DFT results

| Compound | Symmetry | System | Method | Remark | top zone-centre optical mode [cm⁻¹] |
|---|---|---|---|---|---|
| Au2NaClBr2 | P3m1 | at 2 GPa | PBE | without LO-TO splitting | 168 |
| ZnBi2GeO6 | R3, no. 146 | - | PBEsol | without LO-TO splitting | 650 |
| CsCl-type MgTl | - | ε_biax = +0.75% in the (001) plane | PET-MAD-S 1.6 (machine-learned potential) | without LO-TO splitting | 147 |
| BaSrTi2O6 (BST 50/50) | Amm2, no. 38 | ε_biax = +2.4% in the (001) plane | rigid-ion Morse (force field) | doubtful; without LO-TO splitting | 681 |